First-principles data

Compound & Symmetry & Functional & Remark & Result \\
\hline
Y2LaCs3Se6 & C2/m & r2SCAN+rVV10 & - & Se 4p electron count per atom (filled states) 4.9; occupied Se 4p band center relative to the valence band maximum -1.29 eV \\
Ga2Rh3Mg & P4/mmm & r2SCAN meta-GGA & metallic, and in good metals electrons carry most of the heat & bulk modulus divided by modulus of rigidity 1.92; longitudinal speed of sound 5.62 km/s; transverse sound velocity 3.11 km/s; vm 3.47 km/s; Debye temperature 430 K; amorphous limit of the lattice thermal conductivity 1.1 W/m-K \\
SrCaZn2 & Pmc21 & r2SCAN meta-GGA & - & absorption cross section per unit volume of a small sphere in water from 400 to 700 nm 50 μm²/μm³; absorption cross section per unit volume of a small sphere in water from 700 to 1350 nm 4.7 μm²/μm³ \\
Ba6PTe2I3 & C2/m & r2SCAN+rVV10 & - & mean atoms-in-molecules (AIM) charge on Ba 1.29 e; mean atoms-in-molecules (AIM) charge on P -2.01 e; mean atoms-in-molecules (AIM) charge on Te -1.50 e; mean atoms-in-molecules (AIM) charge on I -0.92 e \\
SnLa2SrN4 & Cmcm & r2SCAN meta-GGA & - & energy spacing of the two uppermost valence bands 0.00 eV \\
PtFe8Ti3 & P3m1 & r2SCAN meta-GGA & - & saturation magnetization 1.18 T; DOS spin polarization at EF -33 % \\
C6H5ClIN & P212121 & r2SCAN+rVV10 shifted to the HSE06 gap & - & n∞ 1.87; high-frequency dielectric constant 3.51; refractive index at 589 nm 1.93; zero-frequency electronic birefringence Δn(0) 0.324; birefringence (λ = 589 nm) 0.363; Abbe value 20 \\
GaAg2Mg2 & Cmc21 & r2SCAN meta-GGA & - & reflectance at 450 nm 74 %; reflectance at 550 nm 71 %; reflectance at 633 nm 75 %; reflectance at 650 nm 76 % \\